Simulation summary

When an ordered alloy with Y on 1 of 8 In sites in InP (space group F-43m) (neutral In7YP8 supercell, space group F-43m, uniaxial tension along [111], all other stress components relaxed) is calculated with DFT-r2SCAN, the ε_trans along [1-10] at ε_axial = +15% is -2.8 %, the ε_trans along [1-10] at ε_axial = +15.8% is -2.8 %, the ε_trans along [1-10] at ε_axial = +16.2% is -2.8 %, the ε_trans along [1-10] at ε_axial = +16.9% is -2.8 % and the ε_trans along [1-10] at ε_axial = +17.5% is -2.8 %.
We ran DFT-PBEsol on Co (space group P6_3/mmc) (relaxed [0001] tensile loading at a fixed hydrostatic pressure of 8 GPa, with the pressurized crystal as the stress and strain reference) (remark: past the first instability in PBEsol) and found that its lateral strain normal to both the tensile axis and [2-1-10] at 27.5% elongation is -3.5 %, its lateral strain normal to both the tensile axis and [2-1-10] at 30% elongation is -3.7 %, its lateral strain normal to both the tensile axis and [2-1-10] at 32.5% elongation is -3.9 %, its lateral strain normal to both the tensile axis and [2-1-10] at 35% elongation is -4.0 % and its lateral strain normal to both the tensile axis and [2-1-10] at 37.5% elongation is -4.1 %.
We ran DFT-r2SCAN on CdS (space group F-43m) (tensile loading in the [110] direction, uniaxial stress state) and found that its ε_trans along [001] at ε_axial = +1% is -0.8 %, its ε_trans along [001] at ε_axial = +2.5% is -2.0 %, its ε_trans along [001] at ε_axial = +5% is -4.3 %, its ε_trans along [001] at ε_axial = +7.5% is -6.7 %, its ε_trans along [001] at ε_axial = +10% is -9.4 % and its ε_trans along [001] at ε_axial = +12.5% is -12.2 %.
When an ordered alloy with B on 1 of 8 Ga sites in GaN (space group P63mc) (wurtzite structure, neutral Ga7BN8 cell of symmetry P3m1, in tension along [0001], other stresses relaxed) is calculated with DFT-r2SCAN, the ε_trans along [2-1-10] at ε_axial = +1% is -0.2 %, the ε_trans along [2-1-10] at ε_axial = +2.5% is -0.4 %, the ε_trans along [2-1-10] at ε_axial = +5% is -0.8 %, the ε_trans along [2-1-10] at ε_axial = +6.2% is -1.0 %, the ε_trans along [2-1-10] at ε_axial = +7.5% is -1.1 % and the ε_trans along [2-1-10] at ε_axial = +8.1% is -1.2 %.
When S2Sn (space group P-3m1) (1T polytype, pulled in tension in the [10-10] direction, other stresses relaxed) is calculated with r2SCAN+rVV10 (remark: past the first instability in r2SCAN+rVV10), the ε_trans along [-12-10] at ε_axial = +15% is -1.9 %, the ε_trans along [-12-10] at ε_axial = +17.5% is -2.1 %, the ε_trans along [-12-10] at ε_axial = +18.8% is -2.2 % and the ε_trans along [-12-10] at ε_axial = +20% is -2.4 %.
We ran DFT-r2SCAN on Mo5Si3 (space group I4/mcm) (W5Si3-type crystal, [100] tensile test, cell otherwise free to relax) and found that its lateral strain normal to both the tensile axis and [010] at 1% elongation is -0.2 %, its lateral strain normal to both the tensile axis and [010] at 2.5% elongation is -0.6 %, its lateral strain normal to both the tensile axis and [010] at 5% elongation is -1.3 %, its lateral strain normal to both the tensile axis and [010] at 7.5% elongation is -1.8 %, its lateral strain normal to both the tensile axis and [010] at 10% elongation is -2.4 % and its lateral strain normal to both the tensile axis and [010] at 12.5% elongation is -2.8 %.
We ran DFT-r2SCAN on KTaO3 (space group Pm-3m) (cubic perovskite structure, in tension along [111], other stresses relaxed) (remark: run without spin, though a magnetic state lies lower at the highest stress; past the first instability in r2SCAN) and found that its ε_trans along [1-10] at ε_axial = +15% is -3.6 %, its ε_trans along [1-10] at ε_axial = +17.5% is -4.0 %, its ε_trans along [1-10] at ε_axial = +20% is -4.5 %, its ε_trans along [1-10] at ε_axial = +22.5% is -4.8 %, its ε_trans along [1-10] at ε_axial = +25% is -5.2 % and its ε_trans along [1-10] at ε_axial = +27.5% is -5.4 %.
When AlRh (space group Pm-3m) (tensile loading in the [100] direction, uniaxial stress state) is calculated with DFT-r2SCAN (remark: past the first instability in r2SCAN), the ε_trans along [010] at ε_axial = +27.5% is -7.5 %, the ε_trans along [010] at ε_axial = +30% is -8.0 %, the ε_trans along [010] at ε_axial = +32.5% is -8.5 %, the ε_trans along [010] at ε_axial = +35% is -8.8 %, the ε_trans along [010] at ε_axial = +37.5% is -9.2 % and the ε_trans along [010] at ε_axial = +40% is -9.5 %.
When an ordered alloy with As on 1 of 16 Ge sites in Ge (space group Fd-3m) (neutral Ge15As supercell, space group F-43m, uniaxial tension along [111], all other stress components relaxed) is calculated with DFT-r2SCAN, the lateral strain normal to both the tensile axis and [1-10] at 1% elongation is -0.2 %, the lateral strain normal to both the tensile axis and [1-10] at 2.5% elongation is -0.5 %, the lateral strain normal to both the tensile axis and [1-10] at 5% elongation is -1.0 %, the lateral strain normal to both the tensile axis and [1-10] at 7.5% elongation is -1.2 %, the lateral strain normal to both the tensile axis and [1-10] at 10% elongation is -1.5 % and the lateral strain normal to both the tensile axis and [1-10] at 12.5% elongation is -1.7 %.
When ZnS (space group F-43m) (in tension along [111], other stresses relaxed) is calculated with DFT-r2SCAN, the lateral strain normal to both the tensile axis and [1-10] at 1% elongation is -0.2 %, the lateral strain normal to both the tensile axis and [1-10] at 2.5% elongation is -0.6 %, the lateral strain normal to both the tensile axis and [1-10] at 5% elongation is -1.1 %, the lateral strain normal to both the tensile axis and [1-10] at 7.5% elongation is -1.5 %, the lateral strain normal to both the tensile axis and [1-10] at 10% elongation is -1.8 % and the lateral strain normal to both the tensile axis and [1-10] at 12.5% elongation is -2.0 %.
We ran DFT-r2SCAN on an ordered alloy with Fe on 1 of 8 Ti sites in NTi (space group Fm-3m) (neutral Ti7FeN8 cell of symmetry Fm-3m, in tension along [100], other stresses relaxed) and found that its lateral strain normal to both the tensile axis and [010] at 1% elongation is -0.2 %, its lateral strain normal to both the tensile axis and [010] at 2.5% elongation is -0.5 %, its lateral strain normal to both the tensile axis and [010] at 5% elongation is -0.9 %, its lateral strain normal to both the tensile axis and [010] at 7.5% elongation is -1.3 %, its lateral strain normal to both the tensile axis and [010] at 10% elongation is -1.6 % and its lateral strain normal to both the tensile axis and [010] at 12.5% elongation is -1.9 %.
We ran DFT-r2SCAN on AsIn (space group F-43m) (tensile loading in the [221] direction, uniaxial stress state) and found that its ε_trans along [1-10] at ε_axial = +1% is -0.1 %, its ε_trans along [1-10] at ε_axial = +2.5% is -0.2 %, its ε_trans along [1-10] at ε_axial = +5% is -0.3 %, its ε_trans along [1-10] at ε_axial = +7.5% is -0.3 %, its ε_trans along [1-10] at ε_axial = +10% is -0.4 % and its ε_trans along [1-10] at ε_axial = +12.5% is -0.3 %.